- CuAl2 intermetallic (I4/mcm), La diffusion via vacancies, at an Al lattice site with a paired Al vacancy, rich limits bounded by the pure elements or by spontaneously forming vacancies, no competing compounds included: RPBE on r2SCAN geometries (remark: the same calculation in r2SCAN missed its lab check; an upper bound; diffusion in real samples may be far faster) activation energy of diffusion with equilibrium vacancies (Cu-rich) 1.53 eV, activation energy of diffusion with equilibrium vacancies (Al-rich) 1.76 eV
- Si3N4/GaN (polar faces), Si dangling bond (backed by three N) with added OH (charge 0; 1.4 Å into the amorphous Si3N4 from the interface at the N face (000-1) of GaN; nearest its centre are O at 0.5 Å, H at 1.0 Å and Si at 1.3 Å) in a stack: PBEsol on HSE06 geometries (remark: atoms' shifts narrowly missed their lab check; one small model of the interface) initial-state Si 2p binding-energy shift caused by the defect (mean over 2 atoms 3.1 Å from the defect's centre) 0.04 eV, initial-state N 1s binding-energy shift caused by the defect (one atom 3.1 Å from the defect's centre) 0.17 eV, initial-state Ga 2p binding-energy shift caused by the defect (one atom 3.1 Å from the defect's centre) -0.08 eV, initial-state N 1s binding-energy shift caused by the defect (one atom 3.2 Å from the defect's centre) -0.27 eV, initial-state Si 2p binding-energy shift caused by the defect (one atom 3.2 Å from the defect's centre) 0.03 eV, initial-state Ga 2p binding-energy shift caused by the defect (one atom 3.5 Å from the defect's centre) -0.03 eV
- amorphous InGaZnO4 slab bearing 6.9 OH per square nanometer of surface, band of the O-H stretch of OH bonded to Ga and In (one mode per cell) at the reacting site after the step O-H* + AlMe3 → O-AlMe2* + CH4, computational cell 1.2 nm² in area: GGA-PBEsol (remark: one small patch, and a learned potential made the glass; the product may have lower forms) mean length of the stretching bonds 0.974 Å
- Si(111) surface with each topmost Si atom bonded to one Br atom, etch step (*Si)3SiBr + NH3(g) → (*Si)3Si(NH2) + HBr(g) (NH3 replacing Br), simulation box with 1.15 nm² in-plane area: r2SCAN+rVV10 (remark: its k-points omit Γ, so the gap may be too wide) highest occupied level of the slab (before the step, relative to vacuum) -5.68 eV, lowest unoccupied level of the slab (before the step, relative to vacuum) -4.40 eV, highest occupied level of the slab (after the step, with any gaseous product gone, relative to vacuum) -5.51 eV, lowest unoccupied level of the slab (after the step, with any gaseous product gone, relative to vacuum) -4.24 eV
- α-cristobalite SiO2(101) with 4.9 single silanols per nm², band of the Si-O stretch of O bonded to Hf and Si (mixed with the Hf-O stretch of O bonded to Hf and Si; one mode per cell) at the reacting site before the step O-Hf(C5H5)(NMe2)2* → O-HfH(C5H5)(NMe2)* + MeN=CH2 (earlier: HfCp(NMe2)3 binds at O-H and loses NMe2 as HNMe2), 1.6 nm² cell: r2SCAN+rVV10 (remark: such values missed their lab check in r2SCAN+rVV10) harmonic wavenumber 1055 cm-1, harmonic wavenumber with D in place of H 1052 cm-1
- the aqueous oxidation of the Ge-Si bond of GeH(OH)2-SiH3 (a cluster model of SiGe) by H2O2 with HF, 3 further explicit waters, etchant at 1 mol/L, its parts already together, multistep oxidation: ωB97M-V/C-PCM//B3LYP-D4 (remark: this method missed its lab check) Gibbs energy of the reactant complex relative to the separated reactants (25 °C) 10.2 kJ/mol, Gibbs energy of the first transition state relative to the separated reactants (Si-F forms, Ge-Si breaks and 4 H transfers, 25 °C) 47.0 kJ/mol, Gibbs energy of the first intermediate relative to the separated reactants (with the bond broken and nothing in its place, 25 °C) -1.9 kJ/mol, Gibbs energy of the second intermediate relative to the separated reactants (with the bond broken and nothing in its place, 25 °C) -11.6 kJ/mol, Gibbs energy of the third transition state relative to the separated reactants (2 H transfers, 25 °C) 4.3 kJ/mol, Gibbs energy of the third intermediate relative to the separated reactants (with the bond broken and nothing in its place, 25 °C) -1.8 kJ/mol
- elementary step Si3H8* → SiH3SiHSiH3* + H* on CoSi2(111) (Si termination) with acac pre-adsorbed at 3.4 per nm², 1.49 nm² cell, acac: acetylacetonate: optB88-vdW//rev-vdW-DF2 (remark: the same calculation in rev-vdW-DF2 missed its lab check on clean surfaces' barriers; the layer has a lower arrangement that the search missed; the barrier may be too high, as the path starts above the reactants' lowest state; the surface itself rearranges; the layer rearranges into a higher form than its reference, and a lower one may exist; the barrier may be too low, as DFT didn't follow the whole path) activation barrier from the adsorbed reactant 1.41 eV, energy of the transition state relative to the gas-phase reactant 0.90 eV
- clean Cu(111) surface, surface Cu atom (bonded to 9 Cu, and to Sb of the adsorbate; level with the adsorbate-free surface's top heavy atom; one of 3 alike) beside reacted SbI3 (split into Sb (on Cu) and 3 × I (on Cu)), areal coverage of 1.14 per square nanometer: RPBE ΔSCF on r2SCAN+rVV10 geometries (remark: its lab check passed, but had no case like this; other products may be lower) core-level Cu 2p3/2 binding energy (from the Fermi level, calibrated to one measured line) 932.90 eV, core-level Cu 2p3/2 binding-energy shift (relative to the substrate's own line) 0.08 eV
- aqueous cleavage of the Si-H bond of SiH2(CH3)-H (a cluster model of hydrogen-rich SiC or SiCO) by HF, with 3 extra water molecules treated explicitly, 1 mol L⁻¹ etchant, direct pathway involving no adduct: PBE0-D3(BJ)/SMD//B3LYP-D4 (remark: this method missed its lab check) Gibbs energy barrier at 25 °C (largest rise from the reactants or any minimum reached first) 93.6 kJ/mol, log10 of the Eyring rate per bond in s⁻¹ (25 °C, 1 mol/L of etchant) -3.6
- monoclinic HfO2 (P2_1/c), Ir-for-Hf substitution, charge -2, spin 1/2, about C1 symmetry, nucleus: Hf with 7 O at 2.04 to 2.30 Å, 3.59 Å from the atom with the most spin: r2SCAN on HSE06 geometries (remark: hardly checked against measurements for such a metal; this charge is never the stable one; the isotropic part lacks core polarization) isotropic ¹⁷⁷Hf hyperfine coupling a 19.7 MHz, axial ¹⁷⁷Hf hyperfine coupling b (A∥ = a + 2b) 1.32 MHz
- oxygen loss from adsorbed HCOOH (HCOOH* → CHOH* + O*) on the Ru(0001) slab carrying 1.9 preadsorbed C5H4Me groups per nm², slab area 1.59 × 10⁻¹⁴ cm² per cell: rev-vdW-DF2 (remark: this method missed its lab check on clean surfaces' barriers; an adsorbed state may be short-lived) reverse activation barrier from the separately adsorbed products 1.26 eV
- amorphous In-Zn oxide (In:Zn = 2:1), O atom (bonded to 2 In and 1 Zn; 3.23 Å from the defect) at interstitial H (charge -1; as H on metal; nearest metals In at 1.8 Å, Zn at 2.2 Å, Zn at 2.5 Å, In at 2.7 Å and In at 3.0 Å): HSE06 on r2SCAN geometries (remark: such values missed their lab check; a learned potential made the glass; usually not the lowest form at this charge; includes a lasting rearrangement of the glass) quadrupole coupling C_Q of ¹⁷O 5.42 MHz